Computed values

At the r2SCAN level, Hf4C2As (No. 63) shows an Im ε_inter at ħω = 0.5 eV of 34, an Im ε_inter at ħω = 0.75 eV of 32, an Im ε_inter at ħω = 1 eV of 35, an Im ε_inter at ħω = 1.25 eV of 29, an Im ε_inter at ħω = 1.5 eV of 21 and an Im ε_inter at ħω = 2 eV of 14.